Simulation summary

crystal & space group & case & method & result \\
\hline
CaInP & Pnma & - & r2SCAN+rVV10 & electron effective mass 0.92 m0 \\
LaAgSbO & P4/nmm, #129 & 121Sb Mössbauer resonance & r²SCAN & Sb IS vs. InSb 0.11 mm/s; Sb quadrupole interaction eQV_zz 8.73 mm/s; principal EFG component Vzz at the Sb site -19.9 ×10²¹ V/m²; antimony electric field gradient (EFG) asymmetry parameter 0.00 \\